[r2SCAN on r2SCAN+rVV10 geometries] vacuum-separated Hf0.5Zr0.5O2 (001) slab containing 6 cation layers and constructed from the monoclinic structure (space group P21/c), alternate Hf and Zr planes, 2×1 cell, no passivation, 2 Sc for Hf and 1 V_O per 53 Å² of cell area, dopants just beneath the outermost cation layer of the face with the lower vacuum level before doping (remark: not checked against measurements): solution energy (taking up bixbyite Sc2O3 and giving off monoclinic HfO2) = 0.535 eV per Sc, change on doping in the vacuum-level step (face with the higher vacuum level before doping minus face with the lower vacuum level before doping) = -0.43 eV
[TASK on r2SCAN geometries] R3m InGaZnO4 with Sb substituted for 6.25% of the Ga atoms (7.7×10²⁰ cm⁻³), layered host with Ga and Zn in separate planes, neutral periodic dopants, undoped r2SCAN lattice kept, Wyckoff site symmetry 3m, no SOC (remark: not checked against measurements; another form is close in energy, and other methods may prefer it; one dopant per cell can't show mixed charge states): number of free carriers per dopant in the host's bands = 0.00
[binary-encounter-Bethe (BEB) theory on G0W0 levels//ωB97X-D3(BJ)] gaseous MgCl(OH), name: chloro(hydroxo)magnesium (remark: not checked against measurements): electron-impact ionization rate coefficient (Maxwellian electrons, kT = 2 eV) = 1.9e-16 m³/s, electron-impact ionization rate coefficient (Maxwellian electrons, kT = 3 eV) = 1.8e-15 m³/s, electron-impact ionization rate coefficient (Maxwellian electrons, kT = 5 eV) = 1.2e-14 m³/s, electron-impact ionization rate coefficient (Maxwellian electrons, kT = 10 eV) = 6.1e-14 m³/s
[PBEsol on HSE06 geometries] low quartz (silicon(IV) oxide), (P_Si–S_O) defect complex, charge 0, spin 1/2, about C1 symmetry, nucleus: O with 1 P at 1.63 Å and 1 Si at 1.64 Å, 1.63 Å from the atom with the most spin (remark: this charge is never the stable one): isotropic ¹⁷O hyperfine coupling a = -85.5 MHz, axial ¹⁷O hyperfine coupling b (A∥ = a + 2b) = -24.8 MHz, quadrupole coupling eQVzz/h of ¹⁷O = -5.65 MHz, net spin on the atom (in its Voronoi cell) = 0.148 electrons
[RPBE//rev-vdW-DF2] the reaction AlClF2* → AlClF* + F* on Al-terminated D023-ZrAl3(110) (remark: this method puts whole depositions too far uphill): reaction energy (each species adsorbed separately) = 0.23 eV
[HSE06 on r2SCAN+rVV10 geometries] polar orthorhombic Hf0.5Zr0.5O2 (space group Pca2_1) with 3.12% of the cations replaced by Mg and 3.12% by W, σ = 0, single SQS configuration, Hf15Zr15MgWO64 (remark: not checked against measurements): theoretical band gap (counting any defect levels) = 3.85 eV
[PBE0-D3(BJ)/SMD//B3LYP-D4] reaction [In(OH)3–OSi(OH)3]⁻(aq) + H3PO4(aq) (In–O cleavage, In silicate cluster model), 3 additional explicit waters, etchant concentration 1 mol/L, via initial coordination of the entering group to the metal (remark: this method missed its lab check; a structure keeps a stray imaginary mode; includes the metal's uptake of water; the metal may hold too few waters; forms with a further bridge, which can be much lower, were left out): Gibbs energy of the first intermediate relative to the separated reactants (with the bond whole and a new group other than water on the metal, 25 °C) = -67.8 kJ/mol
[r2SCAN] amorphous InGaZnO4 of low density (5.24 g/cm³), O atom (bonded to 2 In and 1 Ga; 2.96 Å from the defect) at an O vacancy with one H 2.6 Å away (charge -1; as H on metal; the missing O was bonded to 2 In and 2 Zn; the metals nearest to the vacant site are In at 1.6 Å, In at 2.0 Å, Zn at 2.2 Å, Zn at 2.3 Å and Ga at 3.4 Å) (remark: such values missed their lab check; a learned potential made the glass; metals trap two of the electrons, and in HSE06 such forms are almost never as stable as charge +1): quadrupole coupling C_Q of ¹⁷O = 4.86 MHz, field-gradient asymmetry η = 0.63
[binary-encounter-Bethe (BEB) theory on G0W0 levels//ωB97X-D3(BJ)] gaseous SiH2(NsBu2), name: (di-sec-butylamido)dihydridosilicon (remark: not checked against measurements): total electron-impact ionization cross section at 50 eV = 28.8 Å², total electron-impact ionization cross section at 70 eV = 30.2 Å², total electron-impact ionization cross section at 100 eV = 29.0 Å², total electron-impact ionization cross section at 200 eV = 22.6 Å², total electron-impact ionization cross section at 500 eV = 13.1 Å², total electron-impact ionization cross section at 1000 eV = 7.86 Å²
[PBEsol] Re diffusion along the Σ7 (21-30)[0001] symmetric tilt grain boundary in hcp Ru (remark: the same calculation in r2SCAN missed its lab check): migration barrier of the pair of substitutional Re and a vacancy on Ru sites (along [0001]) = 1.81 eV, migration barrier of the pair of substitutional Re and a vacancy on Ru sites (along [4-510]) = 2.49 eV, migration barrier of the Re interstitial or interstitialcy (along [0001]) = 1.09 eV
[PBEsol] osmium adatom on copper (100) (remark: the same calculation in r2SCAN+rVV10 missed its lab check on metal adatoms): adsorption energy from the free atom (negative if bound) = -5.145 eV
[r2SCAN with a full core hole] a-InGaZnO (In:Ga:Zn = 1:3:6), random O atom, no defects (remark: such values missed their lab check; a learned potential made the glass): centroid of the O K-edge absorption (over 528 to 548 eV, with 1 eV broadening, calibrated to ZnO's measured peak, mean over the 8 sites where it's bonded to 2 Ga and 1 Zn) = 538.67 eV, centroid of the O K-edge absorption (over 528 to 548 eV, with 1 eV broadening, calibrated to ZnO's measured peak, mean over the 3 sites where it's bonded to 2 Ga and 2 Zn) = 538.52 eV, centroid of the O K-edge absorption (over 528 to 548 eV, with 1 eV broadening, calibrated to ZnO's measured peak, mean over the 9 sites where it's bonded to 1 Ga and 2 Zn) = 538.71 eV, centroid of the O K-edge absorption (over 528 to 548 eV, with 1 eV broadening, calibrated to ZnO's measured peak, mean over the 9 sites where it's bonded to 1 Ga and 3 Zn) = 538.70 eV, centroid of the O K-edge absorption (over 528 to 548 eV, with 1 eV broadening, calibrated to ZnO's measured peak, mean over the 3 sites where it's bonded to 1 In and 2 Ga) = 538.62 eV, centroid of the O K-edge absorption (over 528 to 548 eV, with 1 eV broadening, calibrated to ZnO's measured peak, mean over the 6 sites where it's bonded to 1 In, 1 Ga and 1 Zn) = 538.44 eV
[HSE06] HfO2 (Pca21), F on O's site next to N on O's site, charge -1, spin 1/2, on the O site with 3 Hf at a mean 2.10 Å and the O site with 4 Hf at a mean 2.18 Å, about C1 symmetry, nucleus: N with 4 Hf at 2.09 to 2.20 Å, part of the defect, 4.64 Å from the atom with the most spin (remark: this charge is never the stable one; the electron may be partly the host's own): principal ¹⁴N hyperfine value (smallest in size) = 0.04 MHz, principal ¹⁴N hyperfine value (middle in size) = -0.05 MHz, principal ¹⁴N hyperfine value (largest in size) = -0.07 MHz, core-polarization part of the isotropic ¹⁴N hyperfine coupling = 0.01 MHz
[r2SCAN+rVV10] planar-constrained hexagonal h-Zn0.67Mg0.33O doped with Zr on 4.17% of cation sites and charge-balanced by 4.17% cation vacancies, σ = 0, single SQS configuration, Zn28Mg16Zr2O48 (remark: not checked against measurements): energy relative to the wurtzite phase = 13.3 meV per formula unit
[r2SCAN+rVV10 on rev-vdW-DF2 geometries] bare WC(0001), ending in W, ordered monolayer of the phosphonic acid C12H27O3P (R-PO(OH)2 → RPO3H* + ½ H2, R = dodecyl), 4.55 molecules per nm², 1 per cell (remark: this kind of calculation missed its lab check; such changes were mostly too negative): change in work function on coating = -3.05 eV
[ωB97M-V/C-PCM//B3LYP-D4] Ge–Ge bond-breaking reaction of NH4⁺/HF2⁻ with Ge(OH)3-GeH3, a cluster model for germanium, in water, 3 more explicit waters, c(etchant) = 1 mol/L, etchant preassembled, direct reaction with no adduct, alternative to the lowest route found (remark: this method missed its lab check; ωB97M-V's barriers for Ge and SiGe are far above those from measured etch rates): Gibbs energy barrier at 25 °C (largest rise from the reactants or any minimum reached first) = 147.1 kJ/mol
[PBEsol ΔSCF on HSE06 geometries] amorphous InGaZnO4 with an amorphous SiO2 overlayer (model #2), O atom (bonded to 2 Ga at 1.96 to 2.09 Å, 1 Zn at 1.98 Å and 1 In at 2.08 Å; 2.5 Å from the defect's centre; 3.4 Å into the amorphous InGaZnO4 from the interface) at an O vacancy with 2 N in place of 2 O beside it (charge 0; 2.6 Å into the amorphous InGaZnO4 from the interface) in a stack (remark: atoms' shifts narrowly missed their lab check; one small model of the interface; includes a wider rearrangement of the stack; atoms move off their sites): core-level O 1s binding-energy shift (relative to the same atom without the defect) = 0.44 eV, initial-state part of the O 1s shift (relative to the same atom without the defect) = 0.61 eV, final-state (screening) part of the O 1s shift (relative to the same atom without the defect) = -0.17 eV
[RPBE//rev-vdW-DF2] the reaction Ti(N(CH3)2)Cl* → TiCl* + N(CH3)2* on N/Ti-terminated TiN(100) (remark: an earlier saddle may be higher): activation barrier from the adsorbed reactant = 1.67 eV
[RPBE//rev-vdW-DF2] AlFI2 on the Al-terminated (10-11) surface of Ni2Al3 (remark: the same calculation in rev-vdW-DF2 missed its lab check on binding energies): harmonic free energy of adsorption at 10 Pa (200 °C) = -0.62 eV, harmonic free energy of adsorption at 10 Pa (300 °C) = -0.36 eV, harmonic free energy of adsorption at 10 Pa (400 °C) = -0.09 eV
[r2SCAN+rVV10] 6-layer MoS2 stacked as AbA BcB CaC AbA CaC BcB (anion sites upper case, cation sites lower case), stacking listed bottom to top, anions in uppercase (remark: not checked against measurements): interlayer binding energy (per interface) = 22.18 meV/Å²
[r2SCAN] gallium sesquioxide (R-3c, #167), α-Al2O3 structure type, tensile axis ∥ [2-1-10], other σij = 0 (remark: past the first instability in r2SCAN): shortest Ga-O distance (among the unstrained crystal's neighbours, at the highest stress) = 1.88 Å, longest Ga-O distance (among the unstrained crystal's neighbours, at the highest stress) = 2.38 Å
[r2SCAN+rVV10] Mg substituting for Al at the coincidence interface of Al-terminated θ-CuAl2(001) with two sheets of graphene, one solute per 1.08 nm² of interface, 3:20 surface-cell match, rotation angle 15°, graphene under 3.5% and -0.4% in-plane strain (remark: not checked against measurements; an idealized interface, with no sites tried inside the graphene): free-surface segregation energy from a substitutional site in bulk CuAl2 (negative if bound) (solute on the CuAl2 fracture surface) = -0.41 eV
[DD-PBE0 on HSE06 geometries] zirconium(IV) silicate (I41/amd, #141), (P_Si–P_Si) defect complex, charge +1, spin 1/2, about Cs symmetry, nucleus: O with 1 Si at 1.61 Å and 2 Zr at 2.18 to 2.21 Å, 2.18 Å from the atom with the most spin (remark: this charge is never the stable one; the sign means little, as η is near 1): quadrupole coupling eQVzz/h of ¹⁷O = 2.77 MHz
[rev-vdW-DF2] CH3CHCH2 adsorbed on Si-terminated IrSi(011) (axes b < a < c) precovered with 5.1 Cl per nm², surface cell area 1.57 nm² (remark: this method missed its lab check on clean surfaces): adsorption energy (negative if bound) = -0.56 eV, change in adsorption energy from the clean surface (positive if weaker) = 0.59 eV